Calculations on a surface Hf atom (bonded to 6 O, and to O of the adsorbate; 1.0 Å below the adsorbate-free surface's top heavy atom) beside reacted Si(OEt)4 (split into C6H15O3Si (on Hf and O) and C2H5O (on Hf)) on bare monoclinic-phase HfO$_{2}$ (001) substrate (adsorbate coverage of 0.95 per nm²) with PBEsol ΔSCF on r²SCAN+rVV10 geometries (remark: its lab check passed, but had no case like this; the surface is metastable, as it has a lower form; other products may be lower; less sure for a transition metal in a compound) yield an E$_{B}$(Hf 4f7/2) − E$_{B}$(substrate Hf 4f7/2) of -0.14 eV.